Calculated properties

Q: What does rVV10 give for Bi2Sb2S3Te3 in Pm (remark: without LO-TO splitting)?
A: The ω_max(Γ) is 240 cm⁻¹.

Task: estimate the DFT-PBEsol result for Cr4V5Zn in #123 (remark: without LO-TO splitting).
Answer: ω_max(Γ) 344 cm⁻¹

Q: What does DFT-PBEsol give for Au2Cu2SnBi in I4mm (remark: without LO-TO splitting)?
A: The ω_max(Γ) is 192 cm⁻¹.

Task: estimate the rVV10 result for CdPSe2S in C2/m (remark: without LO-TO splitting).
Answer: ω_max(Γ) 516 cm⁻¹